Simulation summary

| crystal | space group | method | remark | energy of mixing from NaLaSe2 and NaLaS2 in the R-3m structure [meV/atom] |
|---|---|---|---|---|
| Na2La2Se3S | Cm | hybrid DFT (HSE06) | doubtful: it includes the strain energy of another functional's geometry | 3.354 |